Computed values

At the PBEsol level, the neutral point defect V(In) in Hf3InN4 [Pm-3m, #221] (supercell of 32 atoms) shows a mean radial displacement of the defect's first coordination shell (positive outward) of 0.035 angstrom and a max. displacement of host atoms of 0.080 angstrom.
According to rev-vdW-DF2, a neutral S vacancy (next to 3 W) in WVS4 [P-6m2] (24-atom cell, from the pure elements) has an energy of formation of 3.39 eV.
At the PBE level, the point defect As(Si) (site 5 of 6) in HfSi8Ti2Zr [Cm, #8] (1 of 16 replaced) shows a ΔE_sub of 0.66 eV.
At the BLYP level, K2MnTe2 [Ibam, #72] shows a net magnetic moment μ of 1.00 μB/atom.
At the PBEsol level, the point defect Hg(Ga) in CuGa2InO4 [P-6m2, #187] (1 of 8 replaced) shows a lattice constant a of 3.044 angstrom, a cell length c of 12.25 angstrom, a ⟨d⟩ from the doped site to its 6 NNs of 2.234 angstrom and a volume change per atom of 4.050 %.
According to PBE, O9Pb3Ti2Zr [Cm, #8] has a calculated largest spacing between adjacent energy levels near the Fermi level of 2.141 eV and a calculated electronic gap between occupied and empty levels of 2.141 eV.
According to PBE, the Pb2SeTe (11-20) surface [R-3m, #166] (t_film = 4.5 Å) has an ionization energy of 4.81 eV.
According to PBE+D3(BJ), the In5P3Sb2 (11-20) surface [R3m, #160] (t_film = 8.7 Å) has a CBM depth below vacuum of 3.90 eV.
According to PBE+D3, the neutral point defect V(N) (site 1 of 2) in beta-N4Si3 (28-site supercell, μ_N at the N-rich limit) (remark: doubtful: it includes the strain energy of another functional's geometry) has an energy of formation of 5.87 eV.
At the SevenNet-0 (machine-learned potential) level, a neutral In vacancy in InGaAl2O6 [R3] (40-atom cell, from the pure elements) shows an energy of formation of 6.98 eV.
At the LDA level, a sheet of HfSSe shows a CBM depth below vacuum of 5.32 eV.
At the MACE-MPA-0 (machine-learned potential) level, C3Ta2Ti [Immm, #71] shows a mixing energy relative to TaC and TiC in the Fm-3m structure of -64.37 meV per atom.
At the PBE level, a (10-10) film of NbN (about 8 Å thick) shows a work function φ of 3.62 eV.
According to WC, the CdLi2P2Zn (11-20) surface [R3m, #160] (t_film = 4.2 Å) has an ionization energy of 4.05 eV.
According to PBEsol, the CHf4N (100) surface [Cmmm, #65] (t_film = 15.0 Å) has an average nearest-neighbour interatomic distance of 2.217 angstrom, a film thickness (nucleus to nucleus) of 13.99 angstrom and a minimum atomic pair distance r_min of 2.162 angstrom.
At the PBEsol level, the CrN3Ti2 (001) surface [Immm, #71] (t_film = 4.4 Å) shows a specific surface energy of 3.02 J/m2.
According to r2SCAN, the GeSi (100) surface [Pnma, #62] (hydrogen-terminated film, 16.3 Å thick) has an ionization energy of 4.46 eV.
According to LDA, AlBiGaInSb4 [I-4, #82] has an average volume per atom of 32.7 Å³/atom.
At the PBE level, the orthorhombic PdSi (001) surface (t_film = 12.2 Å) shows a work function φ of 4.53 eV.
At the HSE06@PBE level, the (11-20) surface of Li2TaNbO6 [R-3] (10.3 Å film) shows an ionization energy of 8.18 eV.
At the PBE level, the BiTe2Tl (11-20) surface [R-3m, #166] (t_film = 4.5 Å) (remark: doubtful: it includes the strain energy of another functional's geometry) shows a specific surface energy of 0.18 J/m2.
At the PET-OMat-S (machine-learned potential) level, Ag3Li4NaSe4 [P-43m, #215] shows a B_0 of 40 GPa.
According to PBE, the point defect H(O) in CaCl2-type O2Ti (-1.5% equibiaxial strain parallel to (100), H doping level 12.5%) has a net magnetic moment of the simulation cell (spin only) of 0.966 Bohr magnetons and a maximum spin magnetic moment on a single atom of 0.267 Bohr magnetons.
According to PBEsol, spinel Ni3O4 has a density of states within about 0.4 eV of the Fermi energy of 0.683 states/eV per atom.